| Formula | Symmetry | Case | Functional | Result |
|---|---|---|---|---|
| Ca3IrAl3Ge2 | P-62m | - | DFT-r2SCAN | CIELAB lightness L* 75; CIE a* -4; CIELAB b* (+ yellow, − blue) 2; C* (CIELAB color) 4 |
| Sr2BiSbO6 | P21/c | - | r²SCAN shifted to the HSE06 gap with spin–orbit coupling | RI at 589 nm (15° from the c axis) 2.22; refractive index for 589 nm light polarised parallel to the b-axis 2.24; refractive index at 589 nm for light polarized at 20° to a 2.24 |
| (CS2)(S12) | R-3m | - | r²SCAN+rVV10 shifted to the HSE06 gap | refractive index extrapolated to infinite wavelength 2.23; optical permittivity ε_opt 4.99; n(589 nm) 2.36; optical birefringence (λ → ∞) 0.115; optical birefringence at 589 nm 0.135; Abbe value 12 |
| Fe4Sb3 | C2/m | - | DFT-r2SCAN | ρλ product along the least favorable axis 30.4 ×10⁻¹⁶ Ω m²; degree of spin polarization of the current 79 % |
| Nb5MoMn4 | P4/mmm | - | DFT-r2SCAN | average Bader volume of Nb 14.4 Å³; average Bader volume of Mo 17.3 Å³; average Bader volume of Mn 14.5 Å³ |
| Ti12TaSn3 | Pmmm | - | DFT-r2SCAN | Fermi-level density of states g(EF) in the presence of SOC 0.99 per eV per atom |
| MnNi9Ge2 | P4/mmm | - | DFT-r2SCAN | volume per atom 11.1 Å³/atom |
| CaLa2Mn3O9 | P-3c1 | - | DFT-HSE06 | computed energy gap 0.00 eV |
| Gd4Co3Ga16 | P4/mmm | - | DFT-r2SCAN | formation energy -0.50 eV atom⁻¹ |
| Mn4As3P | Pmm2 | - | DFT-r2SCAN | G 47.3 GPa; tensile modulus 116 GPa; lateral contraction ratio ν 0.23; crystallographic density Dx 5.90 g/cm³; bulk modulus B 70.4 GPa; AU 0.31 |
| CaCu12 | I4/mmm | - | DFT-r2SCAN | ε2^inter(0.5 eV) 113; ε2^inter(0.75 eV) 59; ε2^inter(1 eV) 37; ε2^inter(1.25 eV) 17; ε2^inter(1.5 eV) 10; ε2^inter(2 eV) 9.9 |
| Na2Ba2BiSb | P-6m2 | 121Sb Mössbauer spectrum | r²SCAN+rVV10 | chemical isomer shift of antimony with respect to InSb 1.28 mm/s; signed quadrupole coupling constant (QCC) of Sb -0.31 mm/s; electric field gradient (EFG) Vzz at antimony nuclei 0.71 ×10²¹ V/m²; quadrupole asymmetry parameter for antimony 0.00 |